Compound; Symmetry; Case; Theory; Remark; Result
Al3Pt2; P-3m1; Al-rich by 0.2 at.%; r²SCAN + dilute-defect thermodynamics; this method missed its lab check on diffusion in compounds; "effective activation energy at 300 °C of diffusion by the Al vacancy, formation plus migration (along c) 3.76 eV; effective activation energy at 300 °C of diffusion by the Al interstitial, formation plus migration (along c) 1.43 eV"
intermediate in the aqueous cleavage of the Si-N bond of Si(OH)3-NHSi(OH)3 (a cluster model of silicon nitride) by H3PO4; -; "3 further explicit waters, etchant at 1 mol/L, associative path; at this point: adduct"; ωB97M-V/SMD//B3LYP-D4; -; "Si-N Wiberg bond order (bond to the leaving group) 0.39; intrinsic atomic orbital charge on the central Si 1.87 e; intrinsic atomic orbital charge on the leaving N -0.96 e"
cubic diamond (C); -; Hf_C, overall spin moment 1 μB when the defect charge is +1, 0 μB when it is 0; hybrid DFT (HSE06); such values missed their lab check; "relaxation energy (charge +1, from the geometry of charge 0) 0.28 eV; Huang Rhys factor (charge +1, from the geometry of charge 0) 10; effective phonon energy (charge +1, along the +1/0 configuration coordinate) 28 meV; relaxation energy (charge 0, from the geometry of charge +1) 0.33 eV; Huang Rhys factor (charge 0, from the geometry of charge +1) 11; effective phonon energy (charge 0, along the +1/0 configuration coordinate) 31 meV"
baddeleyite (ZrO2); -; K_i, most stable configuration on the diffusion path; DFT (r2SCAN); "a rival form or path lies close; not checked against measurements"; "lowest principal value of the elastic dipole (positive if it expands the crystal) (charge +1, Fermi level at the valence band top) 10.1 eV; middle principal value of the elastic dipole (positive if it expands the crystal) (charge +1, Fermi level at the valence band top) 20.5 eV; highest principal value of the elastic dipole (positive if it expands the crystal) (charge +1, Fermi level at the valence band top) 21.1 eV"
bare (0001)-oriented ruthenium surface; -; ordered monolayer of the thiol C6H6S (R-SH → RS* + ½ H2, R = phenyl); rev-vdW-DF2; this kind of calculation missed its lab check; packing density with the lowest energy per molecule (out of 3.17, 3.97 and 4.54) 3.17 molecules/nm²
D019 YAl3; -; -; LAK; not checked against measurements; "Fermi surface area summed over both spins 17.2 Å⁻²; mean Fermi velocity 7.31 ×10⁵ m/s; density of states at the Fermi level 0.313 states/(eV atom)"
AlRu; Pm-3m; under uniaxial tension along [221], all other stress components relaxed; DFT (r2SCAN); -; Young's modulus (at small strain) 321 GPa
second transition state in the aqueous cleavage of the Sb-O bond of Sb(OH)2-OSb(OH)2 (a cluster model of the native oxide of a III-V compound of Sb) by HF; -; "3 further explicit waters, etchant at 1 mol/L, associative path; at this point: 2 H transfers"; B3LYP-D4/C-PCM; -; "Sb-O distance (bond to the leaving group) 2.150 Å; magnitude of the imaginary frequency 592 cm-1"
amorphous In-Ga-Zn oxide (In:Ga:Zn = 1:3:2); -; In atom (bonded to 5 O at 2.04 to 2.27 Å), defect-free, quenched sample 4; DFT (r2SCAN); "such values missed their lab check, which had only other elements; a learned potential made the glass"; "quadrupole coupling C_Q of ¹¹⁵In -154 MHz; field-gradient asymmetry η 0.55"
reaction Al(CH3CH(CH2)CH3)2(CH3CH(CH3)O)* → Al(CH3CH(CH2)CH3)(CH3CH(CH3)O)* + CH3CH(CH2)CH3* on Al-terminated γ-TiAl(110); -; -; RPBE//rev-vdW-DF2; this method puts whole depositions too far uphill; reaction energy (each species adsorbed separately) -0.50 eV
α-cristobalite SiO2(101) surface with 4.9 single silanol groups per nm²; -; "O atom (in C8H11O2Si; bonded to C and Si; accepting an H bond from O; one of 2 alike) of the adsorbed product of the step O-H* + SiPh(OMe)3 → O-SiPh(OMe)2* + MeOH, coverage 0.61 × 10¹⁴ cm⁻²"; HSE06 ΔSCF on r²SCAN+rVV10 geometries; "not checked against measurements; the product may have lower forms"; core-level O 1s binding-energy shift (relative to O bonded to C and Si in gaseous SiPh(OMe)3) 0.45 eV
product complex of the gas-phase silylation ScCp2Cl + SiH4 → Sc(SiH3)Cp2 + HCl; -; multiplicity: singlet; ωB97M-V//ωB97X-D3(BJ); not checked against measurements; enthalpy at 298 K relative to the separated reactants 158.1 kJ/mol
S_Te in free-standing monolayer 2H-MoTe2; -; -; rev-vdW-DF2; not checked against measurements; formation energy when neutral (from α-S and solid Te) -0.98 eV
Σ59 (7-13)[11-2] symmetric tilt grain boundary in CsCl-type RhAl; -; -; DFT (r2SCAN); not checked against measurements; work of separation 3.13 J/m²
8-formula-unit anatase TiO2 supercell with 1 C substituted for Ti; -; stress-free, space group P1, the ideal anatase cell's axes a ≤ b, single domain at 0 K and fixed strain; DFT (LDA); "the same calculation in r2SCAN+rVV10 missed its lab check; the cell is polar, so this may be a frozen ferroelectric's response"; "permittivity between fields of ±1 MV/cm (along b) 37.7; polarization induced by 1 MV/cm (along b, in the stiffer sense) 3.15 μC/cm²; energy density stored at 1 MV/cm (along b, in the stiffer sense) 1.55 J/cm³; polarization induced by 1 MV/cm (along b, in the softer sense) 3.34 μC/cm²; energy density stored at 1 MV/cm (along b, in the softer sense) 1.67 J/cm³"
unsupported 8-cation-layer HfO2 (110) slab cleaved from the monoclinic P21/c phase; -; with 3 adsorbed NH3 per face in a 38 Å² surface unit cell; r²SCAN+rVV10; not checked against measurements; "spacing between cation layers 1 and 2 (counted from the surface, mean of both faces) 1.431 Å; spacing between cation layers 2 and 3 (counted from the surface, mean of both faces) 2.140 Å; spacing between cation layers 3 and 4 (counted from the surface, mean of both faces) 1.485 Å; spacing between cation layers 4 and 5 (counted from the surface, mean of both faces) 2.117 Å"
single Mo adatom on Mo(110) under 1.5% biaxial tensile strain; -; -; DFT (PBEsol); not checked against measurements; hopping diffusion barrier in the easiest direction 0.602 eV
the gas-phase dissociative ionization e⁻ + HfCpF2 → HfF2⁺ + Cp + 2 e⁻; -; -; CCSD(T)//ωB97X-D3(BJ); not checked against measurements; thermochemical threshold energy at 0 K 12.05 eV
the gas-phase dissociative ionization e⁻ + Rh(SiH3)(CO) → Rh(SiH3) + CO⁺ + 2 e⁻; -; -; CCSD(T)//ωB97X-D3(BJ); "not checked against measurements; some of this molecule's thresholds have a large triples correction"; thermochemical threshold energy at 0 K 16.27 eV
Cu2LiSi; Fm-3m; geometry optimized at the r²SCAN level; PBEsol + Boltzmann transport with a constant mean free path; the same calculation in r2SCAN missed its lab check; ordinary weak-field Hall coefficient at 295 K (negative if electron-like) 1.59 ×10⁻¹⁰ m³/C
amorphous Si3N4 with 4.3 NH2 and 4.3 NH per nm²; -; "C atom (in C4F5; bonded to F and C, and to N of the surface) of reacted hexafluorobutadiene (split into C4F5 (on N) and F (on Si)), coverage 0.86 per nm²"; PBEsol ΔSCF on r²SCAN+rVV10 geometries; "not checked against measurements; one small patch, and a learned potential made the glass; the surface is metastable, as it has a lower form; other products may be lower"; core-level C 1s binding-energy shift (relative to C bonded to 2 F and C in gaseous C4F6) -3.99 eV
free-standing (112) slab of tetragonal (P42/nmc) Hf0.5Zr0.5O2 with 8 cation layers; -; 3.6 x 3.6 x 5.2 Å reference cell for hkl, interleaved Hf and Zr planes, top and bottom surfaces each with 3 NH3 adsorbed per 37 Å² cell; one-shot HSE06 on r²SCAN+rVV10 orbitals and geometries; "not checked against measurements; it may have no barrier to the lower form; some molecules are loosely bound and turn easily; sensitive to the arrangement of H; only metastable; the k-mesh can miss a band edge"; electron affinity (from the bulk band edge, mean of both faces) -0.17 eV
Si0.75Ge0.25(001) 2×1, Cl-covered, strained to Si, −1.0%; -; "reaction SiH4(g) + Cl* → H* + SiH3Cl(g) (exchange with a surface group; the two bonds swap partners) at a surface Si atom, lateral cell area of 2.36 nm²"; ωB97M-V//r²SCAN+rVV10 with a CCSD(T) cluster correction; "not checked against measurements; one random arrangement of the alloy"; "activation barrier (from the adsorbed state) 1.70 eV; transition-state energy (relative to the separated reactants) 1.55 eV; reverse barrier (from the adsorbed products) 1.67 eV"
bare TiSi2(001) in the C54 phase; -; Hf(NO3)4 adsorbed, lateral cell area 1.57 nm², under 10 Pa of gas; transition-state theory on optB88-vdW//r²SCAN+rVV10; "not checked against measurements; a lower, reacted state exists; a structure isn't fully relaxed; includes a rearrangement of the surface; its electronic state is in doubt; the slab has a lower form"; log10 of the equilibrium fractional coverage by the intact molecule, ignoring reactions (250 °C) 0.0
gas-phase dissociative electron attachment e⁻ + In(NMe2)2 → In(NMe2)⁻ + NMe2; -; -; PBE0-D3(BJ)//ωB97X-D3(BJ); not checked against measurements; thermochemical threshold energy at 0 K 0.36 eV
reaction Rh(C2H4)2(Cp)* → Rh(C2H4)(Cp)* + C2H4* on Rh(111) precovered with 3.8 NH per nm²; -; lateral cell area: 1.57 nm²; RPBE//rev-vdW-DF2; "only an estimate, as no saddle converged; the reactant is unbound in this method, so this means little"; activation barrier from the adsorbed reactant 0.99 eV
c-BN; -; Li_i; hybrid DFT (HSE06); "a lower state may be missing; this method missed its lab check"; "highest stable charge 1 e; lowest stable charge 0.00 e"
h-BN-like AlN with 25% Nd substitution on the cation sublattice, layers constrained to be planar; -; fully relaxed Al36Nd12N48 supercell, one special quasi-random structure; r²SCAN+rVV10; not checked against measurements; "lattice constant a 3.502 Å; lattice constant c 4.562 Å"
Cu (111), bare; -; full inhibitor layer of acetylacetone (enol) (bound by Hacac → C5H7O2* + ½ H2), inhibitor coverage 2.7 nm⁻² (molecules), 1.48 nm² cell; rev-vdW-DF2//r²SCAN+rVV10; r2SCAN+rVV10 missed its lab check on layers' densities and losses; "mean reaction energy per molecule -0.27 eV; reaction energy of putting back the most weakly held molecule -0.21 eV"
Zn and Ta co-doped wurtzite AlN (33.3% and 16.7% of cation sites, respectively); -; cell and ions relaxed to zero stress, one Al24Zn16Ta8N48 SQS cell, single ferroelectric domain; DFT (r2SCAN); "not checked against measurements; linear only in small strains"; "piezoelectric constant e33 2.43 C/m²; piezoelectric constant e31 -0.34 C/m²; piezoelectric constant e15 -0.17 C/m²; piezoelectric constant e31,f of a clamped film -1.54 C/m²"
excess Cu atom in non-crystalline TeO2; -; +2 charge state, Fermi level at the middle of the gap, averaged over supercells using the most stable site in each; DFT (r2SCAN); "not checked against measurements; a learned potential made the glass"; "solution energy (against bulk Cu) 0.71 eV; solution energy (against a free Cu atom) -3.18 eV"
non-crystalline In–Ga–Zn oxide with [In]:[Ga]:[Zn] = 10:1:1; -; "O atom (bonded to 4 In; 2.86 Å from the defect) at interstitial H (charge -1; as a hydroxyl; nearest metals In at 2.4 Å, In at 2.5 Å, In at 2.6 Å, In at 2.9 Å and In at 3.1 Å)"; HSE06 on r²SCAN geometries; "such values missed their lab check; a learned potential made the glass; it may ionize in a larger cell; metals trap two of the electrons, and in HSE06 such forms are almost never as stable as charge +1"; quadrupole coupling C_Q of ¹⁷O 2.17 MHz